With ωB97M-V/SMD//B3LYP-D4 with no outer waters, we obtain for [SbF(OH)4]²⁻(aq) (distorted square-based pyramid, 2S+1 = 1) a Wiberg bond order from Sb to F of 0.25, a lowest Wiberg bond order from Sb to hydroxide of 0.45 and a highest Wiberg bond order from Sb to hydroxide of 0.59.